Compound  Case  Theory  Remark  Result
gaseous IrF3Cl  name: chlorotrifluoroiridium  ωB97X-D3(BJ)  -  length of the shortest bond between central Ir and ligand F 1.839 Å; maximum centre-to-ligand Ir–F distance 1.857 Å; R_Ir–Cl 2.181 Å; smallest Cl–Ir–F valence angle 92 degrees; largest Cl–Ir–F bond angle 180 degrees; smallest ∠(F–Ir–F) 88 degrees
gaseous IrF3(OH)⁺  singlet, cation of: trifluoro(hydroxo)iridium  ωB97X-D3(BJ)  a ground state's spin is unsure  length of the shortest bond between central Ir and ligand F 1.794 Å; maximum centre-to-ligand Ir–F distance 1.855 Å; R_Ir–O 1.776 Å; smallest ∠(F–Ir–F) 94 degrees; maximum F-Ir-F angle 125 degrees; smallest F–Ir–O valence angle 90 degrees